Simulation summary

formula & space group & theory & remark & formation enthalpy [eV per atom] \\
\hline
ordered Ge$_{0.5}$Si$_{0.5}$O$_2$ & Pmn2$_1$ & WC & doubtful: it includes the strain energy of another functional's geometry & -2.2 \\